Simulation summary

TiN(100) (bare) vs. a-Si3N4 (NH2: 4.3 nm⁻², NH: 4.3 nm⁻²), initial uptake of tricarbonyl(trimethylenemethane)ruthenium after the inhibitor acetylacetone (enol) (100 Pa; a layer with a one-molecule gap in each cell wherever it stays), partial pressure of the precursor: 10 Pa by transition-state theory on r2SCAN+rVV10 (no better than guessing on published processes) (remark: this method missed its lab check on sticking probabilities; first steps on ideal surfaces, not a film's selectivity; one patch of a glass that a learned potential made; the limits are for a further step that takes 1 s or no time; the slab has a lower form; this approach missed its lab check on selectivity; uptake on TiN(100) may be too low) → lower bound on log10 of the TiN(100):Si3N4 uptake-rate ratio at 150 °C -20.2, lower bound on log10 of the TiN(100):Si3N4 uptake-rate ratio at 250 °C -16.7, lower bound on log10 of the TiN(100):Si3N4 uptake-rate ratio at 350 °C -14.4, upper limit of log10 of the uptake rate on TiN(100) over that on Si3N4 at 150 °C -16.2, upper limit of log10 of the uptake rate on TiN(100) over that on Si3N4 at 250 °C -11.7, upper limit of log10 of the uptake rate on TiN(100) over that on Si3N4 at 350 °C -10.2